Simulation summary

We ran DFT-r2SCAN on TaPt<sub>2</sub> in Immm, orthorhombic and found that its ΔE<sub>f</sub> is -0.8 eV/atom.
We ran DFT-r2SCAN on Sc<sub>3</sub>V<sub>7</sub>C<sub>8</sub> in R-3m, rhombohedral and found that its ΔE<sub>f</sub> is -0.5 eV/atom.